Simulation summary

At the GFN1-xTB (tight binding) level, a neutral missing S atom (site 2 of 8) in TaWMo2S8 [P3m1, No. 156] (36-atom cell) (remark: doubtful: it relaxed to a cell whose proportions differ from the given one's by over 8%) shows a density of states within about 0.4 eV of the Fermi level of 0.234 states/eV per atom.

According to PBE0, Ba3SrNb2O9 [P-3m1] has a calculated widest gap near the Fermi level of 5.131 eV and a calculated gap between filled and empty levels of 5.131 eV.

According to LDA, ordered Ta1.5Nb0.5O5 [Cm, No. 8] has an energy of mixing from Ta2O5 and Nb2O5 in the Cmmm structure of -0.495 meV/atom.

At the SevenNet-l3i5 (machine-learned potential) level, Mg2InGa3O8 [R-3m] shows a shear modulus (Hill average) of 65.86 GPa, a Young's modulus (Hill average) of 172.5 GPa, a highest zone-centre vibration of the computed cell of 624.1 cm⁻¹, an energy of mixing from MgGa2O4 and MgIn2O4 in the Fd-3m structure of 23.52 meV/atom, a Poisson's ratio (Hill average) of 0.309 and a longitudinal speed of sound in a polycrystal of 6.771 km/s.

At the PBE level, Ga3AlB2P6 [Cm, No. 8] shows a volume of 17.5 Å³ per atom.

According to PBEsol, the (110) zinc-blende AlAs surface (6.0 Å film) has a surface energy of 0.86 J/m².

According to r2SCAN, Hf6ZrTiN8 [Cm, No. 8] (remark: doubtful: it includes the strain energy of another functional's geometry) has a formation energy of -1.93 eV per atom.

According to PBE+D4, the (110) Ag2Cu2Al surface [I4mm, No. 107] (8.4 Å film) has a calculated band gap of 0.00 eV.

At the PBE level, the (10-10) V3CN2 surface [P-3m1, No. 164] (5.1 Å film) shows a work function of 4.31 eV.

According to MACE-MPA-0 (machine-learned potential), the (010) surface of MgLa2TiO6 [P21/c] (8.4 Å film) has a surface energy of 1.01 J/m².

According to PBE+D3(BJ), a sheet of LiInBr2I2 [P2/m] (1 layer) has an electron affinity of 4.96 eV.

According to PBEsol, the (001) ε-FeSi-type NiSi surface (13.4 Å film) has a density of states within about 0.2 eV of the Fermi level of 0.354 states/eV per atom.